First-principles data

Crystal	Symmetry	Theory	Mean atomic volume [Å³ per atom]
Hf$_{3}$Ge$_{2}$ (hafnium germanide)	P4/mbm	SevenNet-l3i5 (machine-learned potential)	19